Calculated properties

GdRhGa in C2/m / PET-OMat-S (machine-learned potential) / lowest ω_opt(Γ) (< 0 if imaginary) 45.52 1/cm
ThFe2Si2 in I4/mmm, -2.4% uniaxial strain along [100] / PBEsol / lowest ω_opt(Γ) (< 0 if imaginary) 135.6 1/cm
CaSnSb2O8 in C2/m, monoclinic / PBEsol (remark: doubtful: it relaxed to a cell whose proportions differ from the given one's by over 8%) / lowest ω_opt(Γ) (< 0 if imaginary) 77.07 1/cm / average electronic part of the relative permittivity 4.517 / direction-averaged n(0) 2.125
Cs3SO4F in I4/mcm, tetragonal / PBEsol / lowest ω_opt(Γ) (< 0 if imaginary) 25.19 1/cm
Ru3Co2Al5 in R-3m / PET-OMat-S (machine-learned potential) / lowest ω_opt(Γ) (< 0 if imaginary) 112.2 1/cm
Cd3Mg2Se4Te in Imm2, orthorhombic / PBEsol / lowest ω_opt(Γ) (< 0 if imaginary) 33.25 1/cm
Ni5InCu4Bi2 in Cm, monoclinic / MACE-MPA-0 (machine-learned potential) / lowest ω_opt(Γ) (< 0 if imaginary) 62.48 1/cm
hexagonal VB2, (0001)-plane biaxial strain: -1.6% / PBEsol / lowest ω_opt(Γ) (< 0 if imaginary) 501.1 1/cm
H6FeO3F3 in R3m, rhombohedral / PET-OMat-S (machine-learned potential) (remark: not the ground state; doubtful: it relaxed to a cell whose proportions differ from the given one's by over 8%) / lowest ω_opt(Γ) (< 0 if imaginary) 71.78 1/cm
Hg2Zn3S4Se in I-4m2, tetragonal / PET-MAD-S 1.6 (machine-learned potential) / lowest ω_opt(Γ) (< 0 if imaginary) 21.65 1/cm
CaLaFe4Ge4 in P4/mmm / PBEsol / lowest ω_opt(Γ) (< 0 if imaginary) 86.35 1/cm
Al4W2Mo3 in P-3m1, trigonal / EAM (force field) / lowest ω_opt(Γ) (< 0 if imaginary) 90.08 1/cm
MnPt2Sb in Fm-3m, cubic / r2SCAN / lowest ω_opt(Γ) (< 0 if imaginary) 59.36 1/cm
W2MnPtNi2 in P4mm, tetragonal / PBEsol (remark: not the ground state) / lowest ω_opt(Γ) (< 0 if imaginary) 66.93 1/cm
Mg2Zn2S3Te in R3m, rhombohedral / PBEsol / lowest ω_opt(Γ) (< 0 if imaginary) 28.80 1/cm
C8H10ClN3O in P-1, triclinic, at 0.5 GPa / PET-OMAD-S+D3(BJ) (machine-learned potential) (remark: doubtful: it relaxed to a cell whose proportions differ from the given one's by over 8%) / lowest ω_opt(Γ) (< 0 if imaginary) 49.52 1/cm
C12H14N4O6Zn in P-1, triclinic, at 2 GPa / r2SCAN+D3(BJ) / lowest ω_opt(Γ) (< 0 if imaginary) 42.36 1/cm
ordered Al0.5Ga0.5 in R-3m, rhombohedral, (0001)-plane biaxial strain: -1.5% / r2SCAN (remark: doubtful: the k-mesh, or the interpolation on it, may be too coarse) / lowest ω_opt(Γ) (< 0 if imaginary) 100.6 1/cm
TiW4 in Fmmm, orthorhombic / MACE-MPA-0 (machine-learned potential) / lowest ω_opt(Γ) (< 0 if imaginary) 71.90 1/cm
LaSeF in P63/mmc, hexagonal, (0001)-plane biaxial strain: -1% / PBEsol / lowest ω_opt(Γ) (< 0 if imaginary) 81.99 1/cm / average electronic part of the relative permittivity 6.597 / direction-averaged n(0) 2.568
Sr2NaAuO4 in P4/mmm, tetragonal / PBEsol / lowest ω_opt(Γ) (< 0 if imaginary) 62.02 1/cm
In3Al2P4As in Imm2, orthorhombic / PET-OMat-S (machine-learned potential) / lowest ω_opt(Γ) (< 0 if imaginary) 53.48 1/cm
Hf4NiGa in P4/mcc / SevenNet-0 (machine-learned potential) / lowest ω_opt(Γ) (< 0 if imaginary) 56.53 1/cm
MgPb3S2Se2 in R-3m / SevenNet-l3i5 (machine-learned potential) / lowest ω_opt(Γ) (< 0 if imaginary) 31.92 1/cm
Ca4TaNbO9 in P3c1 / MACE-MPA-0 (machine-learned potential) / lowest ω_opt(Γ) (< 0 if imaginary) 59.72 1/cm
Hf3ZrC2 in Pm / SevenNet-l3i5 (machine-learned potential) / lowest ω_opt(Γ) (< 0 if imaginary) 107.6 1/cm
AuPdSn4 in I-4m2 / SevenNet-l3i5 (machine-learned potential) / lowest ω_opt(Γ) (< 0 if imaginary) -29.36 1/cm
Co4Ni3Cu in P2/m / MACE-MPA-0 (machine-learned potential) / lowest ω_opt(Γ) (< 0 if imaginary) 98.79 1/cm
RbAlPH in P63mc, hexagonal / PET-OMAD-S (machine-learned potential) / lowest ω_opt(Γ) (< 0 if imaginary) 61.91 1/cm
HfNbMnFe in F-43m, cubic / PBEsol / lowest ω_opt(Γ) (< 0 if imaginary) 198.0 1/cm
CaAuAs in P-6m2 / PET-OMAD-S (machine-learned potential) / lowest ω_opt(Γ) (< 0 if imaginary) 28.00 1/cm
Nb2MoNi in Fm-3m / BEEF-vdW / lowest ω_opt(Γ) (< 0 if imaginary) 156.0 1/cm